Computed values

hexagonal La2O3 (space group P-3m1, no. 164), defect pair of interstitial oxygen and hydrogen in an interstitial position, charge +1, at a 6-fold site of O, C1 symmetry, local vibrational mode: the 3rd highest of 4, mainly a stretch of O-O by HSE06 at r²SCAN's lattice (remark: its lab check passed, but had no case like this) -> harmonic wavenumber 1006 cm⁻¹
α-cristobalite SiO2(101) with 4.9 single silanols per nm², band of the Hf-O stretch of O bonded to Hf and O (mixed with the bend of OH bonded to Hf and Si; 2 modes per cell) at the reacting site after the step O-HfCl3* + H2O2 → O-HfCl2(OOH)* + HCl (earlier: HfCl4 binds at O-H and loses Cl as HCl), 1.6 nm² cell by DFT-PBEsol (remark: such values missed their lab check in r2SCAN+rVV10; the product may have lower forms; less sure, as it couples to atoms that were held) -> intensity-weighted band center in the harmonic approximation 559 cm⁻¹
wurtzite ZnO (space group P63mc, no. 186), defect pair of a nitrogen-for-oxygen substitution and an indium-for-zinc substitution, charge 0, C3v symmetry, local vibrational mode: the highest of 2, mainly a stretch of In-N by PBEsol at r²SCAN's lattice (remark: its lab check passed, but had no case like this) -> harmonic wavenumber 626 cm⁻¹
pristine Ru(0001) slab, band of the symmetric Ru-N stretch of N bonded to two C and two Ru (mixed with the Ru-C stretch of CH2 bonded to N and Ru; one mode per cell) at the reacting site after the step NMe2* → MeN=CH2* + H* (earlier: NMe2 is adsorbed alone), 1.0 nm² per periodic cell by r²SCAN+rVV10 (remark: such values missed their lab check in r2SCAN+rVV10; the product may have lower forms) -> harmonic wavenumber 444 cm⁻¹, harmonic wavenumber with deuterium substituted for hydrogen 417 cm⁻¹